revTPSS gives trigonal Ge2Sb2Se5 (P-3m1) (P-3m1-ordered, unlike-pair fraction 14%) (remark: doubtful: it includes the strain energy of another functional's geometry) an energy relative to the P-3m1 order with 29% unlike pairs of 27.56 meV/atom.

LDA gives trigonal Sn2As2Se5 (P-3m1) (P-3m1-ordered, unlike-pair fraction 14%) (remark: doubtful: it includes the strain energy of another functional's geometry) an energy relative to the P-3m1 order with 29% unlike pairs of 25.34 meV/atom.